Computed values

compound & symmetry & case & method & remark & result & experiment \\
\hline
orthorhombic CaBa$_2$F$_6$ & Immm & - & r2SCAN & - & cell volume per atom 17.6 Å³ per atom & - \\
tetragonal Th$_4$Mn$_2$P$_3$N$_4$ & I4/mmm & - & r2SCAN & - & maximum magnetic moment on an individual atom 3.63 μ_B; spontaneous magnetization 0.00 T; absolute spin polarisation at the Fermi level 0.0 %; energetic preference for ferromagnetism over the lowest-lying alternative ordering -440 meV per magnetic atom & - \\
NaBa2Cd2Bi4 & Cmce & - & r²SCAN+rVV10 & - & cell volume per atom 32.1 Å³ per atom & - \\
rhombohedral VMgH$_4$ & R$\bar{3}$m & no spin & PBE & - & modulus of elasticity in shear 57 GPa; modulus of elasticity in tension 146 GPa & - \\
orthorhombic Hg$_2$LiCsS$_3$ & Pmm2 & - & HSE06 & - & theoretical direct gap E$_g$^dir 1.88 eV & - \\
tetragonal Mn$_2$Ca$_3$SrO$_8$ & P4mm & - & r²SCAN+U & - & maximum magnetic moment on an individual atom 2.49 μ_B; spontaneous magnetization 0.00 T; energetic preference for ferromagnetism over the lowest-lying alternative ordering -66 meV per magnetic atom & - \\
monoclinic Cr$_2$BaO$_4$ & P2$_1$/m & - & r²SCAN+U & - & D$_{calc}$ 5.37 g/cm^3; formation energy with respect to competing phases -65 meV per atom & Cr2BaO4 (orthorhombic): density = 4.9 g/cm³ \\
delafossite GaCuO$_2$ & R$\bar{3}$m & - & r2SCAN & - & D$_{calc}$ 6.30 g/cm^3; formation energy with respect to competing phases -12 meV per atom; energy of cohesion 4.61 eV/atom & density = 6.034 g/cm³ (X-ray) \\
tetragonal Tl$_5$Te$_2$I & I4/mcm & - & r2SCAN & - & E$_{form}$ -0.48 eV/atom & formation enthalpy = -301.1 kJ/mol, or -0.3901 eV/atom (298 K, EMF) \\
orthorhombic AuHgTlTe$_2$ & Pnma & - & r²SCAN+rVV10 & - & net spin moment 0.00 μB per atom & - \\
BaCuScTeS2 & Cmcm & - & r2SCAN & - & D$_{calc}$ 4.76 g/cm^3; formation energy with respect to competing phases 83 meV per atom; energy of cohesion 4.66 eV/atom & - \\
orthorhombic Li$_2$KP & Pmmn & - & LAK & - & net spin moment 0.00 μB per atom & - \\
LiYb2MgSn2 & P-6m2 & - & r2SCAN & - & D$_{calc}$ 6.91 g/cm^3; formation energy with respect to competing phases 36 meV per atom; energy of cohesion 2.92 eV/atom; electronic density of states at the Fermi level N(E$_F$) 1.42 per eV per atom & - \\
orthorhombic Ag$_2$Cs$_4$F$_{13}$ & Cmmm & - & r2SCAN & - & E$_{form}$ -1.89 eV/atom & - \\
tetragonal PbCaSr & P4/nmm & - & r2SCAN & - & E$_{form}$ -0.69 eV/atom & - \\
orthorhombic Y(OH)F$_2$·H$_2$O & Pbcm & - & r2SCAN & - & electronic contribution to the dielectric constant from r2SCAN 2.48 & - \\
tetragonal AlFe$_6$Si & P4/mmm & - & r2SCAN & - & D$_{calc}$ 6.92 g/cm^3; formation energy with respect to competing phases 13 meV per atom; energy of cohesion 4.71 eV/atom; electronic density of states at the Fermi level N(E$_F$) 0.63 per eV per atom & - \\
trigonal AsTeBr & P3m1 & - & r²SCAN+rVV10 & - & exfoliation energy 21.7 meV Å⁻² & - \\
tetragonal NiFeKAs$_2$ & I$\bar{4}$m2 & double counting: fixed, kelvin: 600 & PBEsol+DMFT at 600 K with a fixed double counting & - & proportion of states on the magnetic ions at the poorer edge of the DMFT band gap, defined as 0 if the gap is absent or set by a broad band 0.0 % & - \\
rhombohedral Cr$_2$BaTl$_2$O$_8$ & R$\bar{3}$m & - & HSE06 & - & theoretical E$_g$ 3.33 eV & - \\
Tl3BeF5 & Fm-3m & - & r²SCAN+rVV10 & - & E$_{form}$ -2.44 eV/atom & - \\
monoclinic VRuO$_5$ & C2/c & double counting: following, kelvin: 600 & PBEsol+DMFT at 600 K & - & proportion of states on the magnetic ions at the poorer edge of the DMFT band gap, defined as 0 if the gap is absent or set by a broad band 0.0 % & - \\
rhombohedral COS & R3m & - & HSE06 & - & theoretical E$_g$ 5.98 eV & - \\
rhombohedral DyLiS$_2$ & R$\bar{3}$m & - & vdW-DF3-opt2 & 4f moments left out & net spin moment 0.00 μB per atom & - \\